MgIr2Ga in P4/mmm by r2SCAN meta-GGA -> unscreened plasma frequency 6.76 eV, root mean square (RMS) electron velocity on the Fermi surface 10.5 ×10⁵ m/s, ρ_0 × λ 11.5 ×10⁻¹⁶ Ω m², minimum plasma energy ħω_p 6.33 eV, maximum plasma frequency 6.96 eV, ρλ along the most favorable axis 10.8 ×10⁻¹⁶ Ω m²
Mg2PtGa8 in P4/mmm by r2SCAN meta-GGA -> unscreened plasma frequency 6.96 eV, root mean square (RMS) electron velocity on the Fermi surface 9.86 ×10⁵ m/s, ρ_0 × λ 10.6 ×10⁻¹⁶ Ω m², minimum plasma energy ħω_p 6.49 eV, maximum plasma frequency 7.19 eV, ρλ along the most favorable axis 10.2 ×10⁻¹⁶ Ω m²